DFT results

r2SCAN gives Ca substituting for Mo in MoP (P3m1) (1 in 18) a lattice parameter along the a axis of 3.266 angstrom, a c-axis lattice parameter of 3.195 angstrom, an average distance from the impurity site to the 6 nearest atoms of 2.597 angstrom and a change in cell volume per atom of 2.342 %.
r2SCAN predicts that Sc_Y in Y2Zn2In (P4/mbm, #127) (1 out of 12) has a lattice parameter along the a axis of 7.183 angstrom, a c-axis lattice parameter of 4.344 angstrom, an average distance from the impurity site to the 15 nearest atoms of 3.332 angstrom and a change in cell volume per atom of -1.169 %.